DFT results

When monoclinic Hf₃RhCo₄Ir₄ (space group P2/m) (on the lattice of Ti3RhCo4Ir4) is calculated with DFT-PBEsol, the N(E) within ~0.4 eV of EF is 0.955 states/eV per atom.
When trigonal B₄NP₂As (space group P3m1) (at 2.5 GPa) is calculated with optB88-vdW, the volume is 11 Å^3/atom.
When Hf3RhMn2Al3 (space group P-62m) is calculated with MACE-MPA-0 (machine-learned potential) (remark: doubtful: it relaxed to a cell whose proportions differ from the given one's by over 8%), the K0 is 114 GPa.
When monoclinic Ag₂ZnSi₂ (space group C2/m) is calculated with DFT (LDA), the Debye characteristic temperature from elastic data is 276.9 K.
We ran MVS on MgTaVO6 (space group Cm) (remark: doubtful) and found that its effective mass of electrons is 3.31 m₀.
When orthorhombic HfSnZnN (space group Cmcm) is calculated with DFT-HSE06, the N(E) within ~0.2 eV of EF is 0.247 states/eV per atom.
When orthorhombic TiNbMo₃Al₃ (space group Pmm2) is calculated with rSCAN, the N(E) within ~0.2 eV of EF is 0.631 states/eV per atom.
We ran DFT-PBEsol on orthorhombic Mg₃MnO₄ (space group Pmmm) (+1.6% biaxial strain in the (010) plane) and found that its maximum distance from Mn to its first-shell neighbors is 2.218 Å and its relative change in the (010) interplanar spacing is -1.216 %.
We ran rigid-ion Morse (force field) on tetragonal Sr₂SnO₄ (space group P4₂/ncm) (+3.6% biaxial strain in the (001) plane) and found that its volume is 16 Å^3/atom.
We ran DFT-r2SCAN on rhombohedral ordered Hf₀.₂₅Zr₀.₇₅S₁.₅Se₀.₅ (space group R3̄m) and found that its formation energy is -1.7 eV atom⁻¹.
When orthorhombic Ru₃Al₂B₂ (space group Cmmm) is calculated with PET-MAD-S 1.6 (machine-learned potential), the formation energy is -0.5 eV atom⁻¹.
When Pt2ZnGa2 (space group P-3m1) is calculated with DFT-r2SCAN, the stiffness matrix element C33 is 258.4 GPa, the stiffness matrix element C44 is 47.45 GPa, the ν (Hill average) is 0.358, the polycrystalline P-wave velocity is 4.247 km s⁻¹, the polycrystalline transverse sound velocity is 1.998 km s⁻¹ and the Debye characteristic temperature from elastic data is 264.9 K.
We ran DFT-r2SCAN on hexagonal MnNi₆Zn (space group P6̄m2) (-3.6% uniaxial strain along [1-100], other dimensions held) and found that its net magnetic moment μ is 0.9 μ_B/atom.
We ran DFT-r2SCAN on trigonal In₄Al₂P₅As (space group P3m1) (-0.8% biaxial strain in the (0001) plane) and found that its mh* (harmonic average over directions) is 0.273 m₀, its energy relative to the unstrained structure is 1.553 meV atom⁻¹ and its ⟨σ∥⟩ (tension positive) is -1.271 GPa.
When pyrite PtN₂ (-1.6% biaxial strain in the (001) plane) is calculated with PET-MAD-S 1.6 (machine-learned potential), the energy relative to the unstrained structure is 12.04 meV atom⁻¹ and the ⟨σ∥⟩ (tension positive) is -13.37 GPa.
We ran HSE12s on cubic MgHfPtZn (space group F4̄3m) and found that its N(E) within ~0.4 eV of EF is 0.331 states/eV per atom.